Li₈TaNb₇O₂₄ [R3] by r²SCAN → V/N 10.6 Å3/atom
CsNbN₂ [Fd3̄m] by r²SCAN → elastic shear modulus 34 GPa, Young's modulus E 91 GPa
Li5AlCl8 [Cmmm] by G0W0 from r²SCAN → calculated direct bandgap Eg,dir (G0W0 with SOC) 8.76 eV, calculated G0W0+SOC direct–fundamental gap difference 0.04 eV
TiPd [P4/nmm], no spin by r²SCAN → calculated density 8.16 g/cm3, atomization energy per atom 4.92 eV/atom, density of states at the Fermi level 0.748 per eV per atom
anti-CdI2-type dititanium oxide [P3̄m1] by r²SCAN → V/N 12.1 Å3/atom
Ba₃VO₆ [P1̄] by r²SCAN → bulk modulus K 57 GPa
ordered HgSe₀.₈₇₅S₀.₁₂₅ [F4̄3m] by r²SCAN+rVV10 → calculated density 7.96 g/cm3, formation energy with respect to competing phases 29 meV per atom, atomization energy per atom 1.97 eV/atom, density of states at the Fermi level 0.01 per eV per atom
TiIrZn [Pnma], double counting: fixed, bands: r2scan, kelvin: 600 by r²SCAN+DMFT at 600 K with a fixed double counting, paramagnetic → DMFT gap in the paramagnetic phase 0.0 eV, effective mass enhancement from dynamical mean-field theory 1.10, DMFT electronic specific heat coefficient per formula unit 3.5 mJ/(mol K²), long-time local moment from DMFT 0.10 μ_B, instantaneous local moment (DFT+DMFT) 1.573 μ_B